At the PBEsol level, a neutral Cr vacancy (site 3 of 3) in Nb4WCr3N4 (space group P4mm) (48-atom cell, from the pure elements) shows an E_form of 2.99 eV. At the LDA level, a neutral oxygen interstitial in orthorhombic MnSn4 (space group Fmmm) (30-atom cell, Mn-rich) (remark: doubtful: it includes the strain energy of another functional's geometry) shows an E_form of -0.88 eV. According to PET-MAD-S 1.6 (machine-learned potential), a neutral selenium-on-mercury antisite defect (site 1 of 2) in trigonal CdHgZnSe3 (space group P3m1) (36-atom cell, from the pure elements) has an E_form of 1.71 eV. According to LDA, a neutral copper interstitial in rhombohedral SnGe14Si (space group R3m) (48-atom cell, from the pure elements) (remark: doubtful: it includes the strain energy of another functional's geometry) has an E_form of 1.50 eV. At the OFR2 level, a neutral silicon vacancy in tetragonal ytterbium rhodium silicide (space group I4/mmm) (25-atom cell, from the pure elements) (remark: doubtful: it includes the strain energy of another functional's geometry) shows an E_form of 3.47 eV. According to PBEsol, a neutral tungsten-on-niobium antisite defect (site 2 of 3) in tetragonal Nb5W3 (space group P4/mmm) (32-atom cell, Nb-rich) has an E_form of -0.03 eV. According to PET-OMat-S (machine-learned potential), a neutral hydrogen interstitial in orthorhombic ZrRh8Sb2 (space group Immm) (33-atom cell, from the pure elements) has an E_form of -0.41 eV. At the PET-MAD-S 1.6 (machine-learned potential) level, a neutral indium vacancy (site 4 of 6) in triclinic In6GaSb7 (space group P1) (28-atom cell, from the pure elements) shows an E_form of 2.68 eV. At the r2SCAN level, a neutral Bi vacancy in Li4SrBi2 (space group R-3m) (49-atom cell, from the pure elements) (remark: doubtful) shows an E_form of 3.68 eV. According to r2SCAN, a neutral phosphorus vacancy in orthorhombic B6N5P (space group Pmm2) (48-atom cell, from the pure elements) has an E_form of 0.73 eV. At the rMS-RPBEl level, a neutral yttrium-on-palladium antisite defect (next to 8 Au and 4 Pd) in monoclinic YPd3Au4 (space group C2/m) (32-atom cell, from the pure elements) (remark: doubtful: it includes the strain energy of another functional's geometry) shows an E_form of -2.61 eV. According to PET-OMat-S (machine-learned potential), a neutral indium vacancy (site 3 of 4) in trigonal In4N3As (space group P3m1) (32-atom cell, from the pure elements) has an E_form of 0.00 eV. According to r2SCAN+D3(BJ)-ATM, a neutral oxygen interstitial in orthorhombic HfTa3C4 (space group Cmmm) (32-atom cell, from the pure elements) has an E_form of 1.72 eV. At the HSE06+D3(BJ) level, a neutral aluminum self-interstitial in monoclinic AlBrI2 (space group Cm) (36-atom cell, from the pure elements) (remark: doubtful: it includes the strain energy of another functional's geometry) shows an E_form of 2.61 eV. According to MACE-MPA-0 (machine-learned potential), a neutral zirconium vacancy (16-fold site) in orthorhombic ZrIrAs (space group Imm2) (24-atom cell, from the pure elements) has an E_form of 3.56 eV. At the r2SCAN+rVV10+SOC level, a neutral Zn-on-Al antisite in BaZn2Al (space group R-3m) (32-atom cell, from the pure elements) (remark: doubtful: it includes the strain energy of another functional's geometry) shows an E_form of 0.03 eV. According to r2SCAN, a neutral I vacancy in TlIO3 (space group R3m) (45-atom cell, from the pure elements) has an E_form of 5.03 eV. At the SevenNet-0 (machine-learned potential) level, a neutral tungsten vacancy (site 1 of 2) in orthorhombic WIr2Rh (space group Amm2) (32-atom cell, from the pure elements) shows an E_form of 3.16 eV. At the HSE06 level, a neutral titanium-on-tungsten antisite defect in hexagonal Zr3TiWSi3 (space group P-6c2) (32-atom cell, from the pure elements) (remark: doubtful: it includes the strain energy of another functional's geometry) shows an E_form of -1.25 eV. At the r2SCAN level, a neutral zirconium vacancy (site 3 of 4) in monoclinic Zr7CN6 (space group C2/m) (42-atom cell, from the pure elements) shows an E_form of 2.87 eV. At the PBEsol level, a neutral titanium vacancy (site 5 of 6) in trigonal Ti2CN (space group P3m1) (48-atom cell, from the pure elements) shows an E_form of 5.98 eV. At the PBEsol level, a neutral carbon self-interstitial in trigonal Ta3MoC2 (space group P3m1) (24-atom cell, from the pure elements) shows an E_form of -0.15 eV. According to r2SCAN, a neutral silicon vacancy (next to 1 Fe, 6 Mn and 6 Si) in rhombohedral Mn3FeSi4 (space group R3) (32-atom cell, from the pure elements) has an E_form of 1.90 eV. At the r2SCAN+SOC level, a neutral hydrogen interstitial in tetragonal HfTi2C2N (space group I4mm) (30-atom cell, from the pure elements) (remark: doubtful: it includes the strain energy of another functional's geometry) shows an E_form of 1.16 eV.